* SiH(CH3)3 adsorbed on Ru(0001) with a precoverage of 5.9 CH3 nm⁻², A = 1.02 nm²: rev-vdW-DF2 (remark: an adsorbed state may be short-lived) maximum C-Si bond length within the adsorbate 1.88 angstrom, intramolecular Si–H bond length of the adsorbed species 1.56 angstrom
* monoclinic Ga2O3, Be-on-Ga substitution adjacent to a Li interstitial, net charge 0, at the Ga lattice position having 4 O atoms 1.84 to 1.87 Å away: r2SCAN O Bader charge (one atom, 1.3 Å from the defect center) -1.48 e, O Bader charge (one atom, 2.1 Å from the defect center) -1.33 e, mean Bader charge per atom for 2 O atoms lying 2.2 Å from the defect center -1.43 e, mean Bader charge per atom for 2 O atoms lying 2.8 Å from the defect center -1.33 e, Ga Bader charge (one atom, 3.2 Å from the defect center) 1.96 e, O Bader charge (one atom, 3.5 Å from the defect center) -1.30 e
* reaction Ni(iPr-dad)2* → Ni(iPr-dad)* + iPr-dad* on Al/Ni-terminated NiAl(110) precovered with 7.3 CH3 per nm², 1.64 nm² cell, iPr-dad: 1,4-diisopropyl-1,4-diazabutadiene: optB88-vdW//rev-vdW-DF2 (remark: the same calculation in rev-vdW-DF2 missed its lab check on clean surfaces' barriers; the clean surface's value is doubtful) transition-state energy relative to that on the clean surface, both referenced to the gas phase 1.64 eV
* aqueous cleavage of the Ga-O bond of [Ga(OH)3-OSi(OH)3]⁻ (a cluster model of a silicate of Ga) by H2O2 (keeping its O-O bond), 3 additional explicit water molecules, 1 M etchant, alternative to the lowest pathway found, incoming group binds to the metal first: LC-ωPBE-D3(BJ)/SMD//B3LYP-D4 (remark: this method missed its lab check; the metal has fewer neighbors than in many solids, so may react far more easily than its film; the metal may hold too few waters; ωB97M-V's barriers on metals are below measured ones; forms with a further bridge, which can be much lower, were left out) free energy of activation ΔG_act (25 °C, max. rise from reactants or any prior minimum) 77.2 kJ mol⁻¹
* monoclinic ZrO2 [P2_1/c], Mo-on-Zr substitution, charge -1, spin 3/2, about C1 symmetry, nucleus: O with 2 Zr at 2.04 to 2.12 Å and 1 Mo at 2.12 Å, 2.12 Å from the atom with the most spin: HSE06 Fermi contact hyperfine coupling a_iso of ¹⁷O 2.40 MHz, A_dip(¹⁷O) (A∥ = A_iso + 2A_dip) 1.23 MHz, electric quadrupole interaction constant eQV_zz/h of O-17 -2.08 MHz, EFG asymmetry (Vxx − Vyy)/Vzz 0.36, N↑ − N↓ in the atom's Voronoi cell 0.066 electrons, net s-electron spin within the atom's projector augmented-wave sphere -0.001 electrons
* In3AlAs4 [P-43m], Pt-on-Al substitution, ordered alloy: r²SCAN+rVV10 with HSE06 band edges (remark: spin-orbit coupling matters here, and is left out; less sure for a partly filled d or f shell; a charge may not be stable; a lower state may be missing) transition level ε(2+/+) measured from the VBM 0.13 eV, transition level ε(2+/+) measured down from the CBM 0.91 eV
* Sb-substituted 2H-WSe2 (P63/mmc, 6.25% of the Se sublattice, 2.0×10²¹ dopants/cm³), layered bulk crystal, periodic neutral dopants, pristine r2SCAN+rVV10 cell, no SOC: LAK on r²SCAN+rVV10 geometries (remark: not checked against measurements) computed EC − EV of the undoped host 1.201 eV
* polar orthorhombic (Pca21) ZrO2 with Sr on 3.12% of the cation sites and Mo on 3.12% of the cation sites, fully relaxed, one Zr30SrMoO64 SQS, uniform switching through the tetragonal P4_2/nmc structure: r2SCAN (remark: not checked against measurements) energy barrier for polarization reversal 22.7 meV per formula unit, E_reversed − E_initial (dopants fixed in place) -7.8 meV per formula unit, c-axis spontaneous polarization, half the polarization change on switching 48.3 μC cm⁻²
* amorphous In-Zn oxide (In:Zn = 5:1), In atom (bonded to 6 O; 3.64 Å from the defect) (the lower in coupling of 2 such) at an O vacancy (charge 0; the missing O was bonded to 3 In; nearest metals In at 1.6 Å, In at 1.9 Å, In at 2.1 Å, In at 3.6 Å and In at 3.6 Å): r2SCAN (remark: such values missed their lab check, which had only other elements; a learned potential made the glass) C_Q (e²qQ/h) of ¹¹⁵In 126 MHz, electric-field-gradient (EFG) asymmetry η 0.77
* 4H-SiC [P6_3mc], Mg-on-Si substitution adjacent to a Mg-on-Si substitution, hexagonal and quasi-cubic Si sites, net spin 2 μB at charge 0 and 3 μB at charge -1, metastable configuration at charge 0: HISS (remark: may be a broken-symmetry spin state; the spin is unsure) ΔQ (0/-1) 0.86 amu^½ Å, maximum atomic displacement between charge states 0 and -1 0.08 angstrom
* zinc-blende SiGe [F-43m], Ga on Si's site next to a vacancy of Ge, an ordered alloy, net spin 0 μB at charge +1 and 1 μB at charge 0: HISS + one-dimensional multiphonon theory with HSE06 coupling (remark: the same atoms are lower as another defect; the carrier changes its orbital on the way; such values missed their lab check badly, and real capture can be far faster) direct multiphonon hole capture cross-section at room temperature, charge state 0 4.6e-14 cm²
* α-cristobalite SiO2(101) with a single-silanol surface concentration of 4.9 × 10¹⁴ cm⁻², reaction B-O-H* + GaMe3 → B-O-GaMe2* + CH4 (next cycle's ligand exchange; following O-H* + BCl3 → O-BCl2* + HCl and then O-BCl2* + H2O → O-BCl(OH)* + HCl and then O-BCl(OH)* + H2O → O-B(OH)2* + HCl; the grafted B is bonded to one O of the surface), simulation cell of area 1.63 nm²: HSE06-D3(BJ)//r²SCAN+rVV10 (remark: not checked against measurements) initial-state adsorption energy ΔE_ads (negative if energetically favourable) -0.84 eV, energy of the separated products relative to the separated reactants -1.13 eV, reaction energy from separated reactants to separated products at the most favorable site found -1.67 eV, net energy change for adsorption plus surface reaction, starting from separated reactants and excluding product desorption -1.30 eV, desorption energy E_des of the gaseous product 0.18 eV
* C [Fd-3m], Si-vacancy complex, charge state -1, total spin 1/2, point group close to C2h: PBEsol on HSE06 geometries total spin population on the C atoms 0.96 electrons, total spin population on the Si atoms 0.04 electrons
* amorphous oxide of Ga and Zn in the atomic ratio 2:1, Ga atom (bonded to 4 O at 1.80 to 1.95 Å), defect-free, melt-quenched sample 7: LAK on r²SCAN geometries (remark: such values missed their lab check; a learned potential made the glass) quadrupole interaction constant C_Q of the ⁷¹Ga nucleus 20.9 MHz
* (0001) surface of β-Si3N4 with 6.0 F/nm² and 6.0 NH/nm², Zr atom (in C6H18N3Zr; bonded to 3 N, and to F of the surface) of reacted Zr(NMe2)4 (split into C6H18FN3Zr (with F from the slab, with no bond to the surface) and C2H6N (on Si)), adsorbate coverage of 0.67 per nm²: HSE06 ΔSCF on r²SCAN+rVV10 geometries (remark: its lab check passed, but had no case like this; its calibration, in a metal, may not carry over; other products may be lower; less sure for a transition metal in a compound) Zr 3d5/2 core-level binding energy (CLBE, from the surface's pre-adsorption vacuum level, aligned to one measured peak) 186.05 eV
* Si-C oxidation in SiF3-CH2SiH3 (SiC or SiCO cluster model) by H2SO5, aqueous, 3 extra waters included explicitly, relative to the preassociated etchant at 1 M, multistep oxidation path: ωB97M-V/C-PCM//B3LYP-D4 (remark: this method missed its lab check; B3LYP-D4 and ωB97M-V disagree, so the saddle may be misplaced; probably too high, as this functional overestimates saddles with a long O-O bond) free energy of activation ΔG_act (25 °C, max. rise from reactants or any prior minimum) 167.6 kJ mol⁻¹, log10 of the pseudo-first-order Eyring rate constant per bond in s⁻¹ at 25 °C and 1 mol/L preassociated etchant -16.6
* GaAlAs2 in the P-4m2 structure with 6.25% Te occupancy of the As sublattice (1.4×10²¹ cm⁻³), periodically doped ordered alloy, neutral impurities, r2SCAN cell parameters from before doping, excluding SOC: r2SCAN (remark: not checked against measurements) energy shift of the top of the valence band on doping, with the cores of the host atoms lined up -0.095 eV, spectral weight PKm(k) of the valence band edge state 99 %, fraction of the valence band edge state on tellurium 5.9 %, CBM energy of the doped crystal relative to the pristine CBM, after alignment at the host cores -0.065 eV, Bloch spectral weight of the CB edge 99 %, Te-projected weight of the conduction-band edge 3.1 %
* O interstitial near the amorphous Al2O3/monolayer MoS2 interface, in amorphous Al2O3, 5.5 Å away from interface 1, relaxed coordination 2 × Al + 1 × O in charge state +1 and 3 × Al in charge state -2: HSE06+D3(BJ) (remark: one site in one model) integrated spin density in charge state 0 0.00 μ_B, O–O bond length, the shortest bond of the O atom, in charge state 0 1.425 angstrom, net atomic charge on the O atom from IAO population analysis, charge state 0 -0.42 e
* Mo [Im-3m], C-Cl pair (interstitial C and Cl on Mo's site), 108-site supercell, 3.83 Å apart, sharing no host neighbours, C beside 6 Mo: PBEsol on rescaled r²SCAN geometries (remark: not checked against measurements; the interaction reaches far, so further shells and periodic images may matter) E_bind (> 0 attractive, < 0 repulsive) 0.252 eV
* amorphous In-Ga-Zn oxide (In:Ga:Zn = 2:2:1), metal atom (of those within 4 Å) whose 1s level changes most at interstitial H (charge +1): r²SCAN ΔSCF (remark: not checked against measurements; a learned potential made the glass; without the cell's charged background, about 0.2 eV higher per unit of positive charge; some sites include a lasting rearrangement of the glass) mean shift in Zn 2p core-electron binding energy (ΔCEBE) across 11 sites where the atom is zinc, measured from that element's average in the defect-free film 0.16 eV, Zn 2p BE shift vs. the defect-free film's Zn mean (lowest of 11 Zn sites) -0.27 eV
* Si, substitutional S atom adjacent to a substitutional Te atom, charge +1, spin 1/2, about Cs symmetry, nucleus: Si with 4 Si at 2.35 to 2.36 Å, 3.85 Å from the atom with the most spin, mean of 2 alike: PBEsol on HSE06 geometries (remark: probably depends on the cell's size; sensitive to the k-mesh; the isotropic part lacks core polarization) ²⁹Si Fermi contact term -16.0 MHz, anisotropic ²⁹Si hyperfine constant b (A∥ = a + 2b) -0.45 MHz
* Sn-alloyed polar Pca2₁ ZrO2 with Sn on 6.25% of cation sites, (111) film, -2% biaxial strain, Zr30Sn2O64 SQS cell, homogeneous polarization switching with polar and spacer layers interchanged: r²SCAN+rVV10 mean displacement of the anion sublattice relative to the cation sublattice 0.603 angstrom, mean effective charge of an anion over its switching displacement -1.97 e
* N at the coincidence interface of Cu(111) with N-terminated wurtzite AlN(000-1), one solute per 0.72 nm² of interface, lattice-matched at 13:9 surface cells with a 13.9° twist, mismatch strain of -2.2% and -2.2% taken up by AlN: r2SCAN (remark: not checked against measurements; an idealized interface, with no sites tried inside the AlN; the cell's two interfaces act on each other across the thin layer) minimum segregation energy over all sites, relative to an interstitial site in bulk Cu (negative if bound) -0.55 eV
* CHCCH* → CHC* + CH* on Rh(100): optB88-vdW//rev-vdW-DF2 (remark: the same calculation in rev-vdW-DF2 missed its lab check) transition-state energy relative to the adsorbed reactant 0.95 eV